Calculated properties

amorphous InGaZnO4 (cooled at 270 K/ps), O atom (bonded to 1 In, 2 Ga and 1 Zn; to 1 In, 1 Ga and 1 Zn without the defect; 2.94 Å from the defect) at interstitial H (charge -1; as a hydroxyl; nearest metals Zn at 2.6 Å, In at 2.7 Å, In at 2.7 Å, In at 2.7 Å and In at 2.9 Å)
functional: LAK on r²SCAN geometries
remark: such values missed their lab check; a learned potential made the glass; it may ionize in a larger cell; metals trap two of the electrons, and in HSE06 such forms are almost never as stable as charge +1
¹⁷O C_Q: -2.33 MHz

MeCHO adsorbed on α-cristobalite SiO2(101) with 2.4 OSiMe3 and 2.4 OH per nm², coverage 0.61 per nm², intact
functional: r²SCAN+rVV10
remark: not checked against measurements; distant slab atoms move, so it may depend on the cell's size; one of several forms of this termination; at best metastable, as a reacted form is lower in r2SCAN+rVV10
adsorption energy, defined as E(adsorbate/surface) − E(surface) − E(free adsorbate): -0.69 eV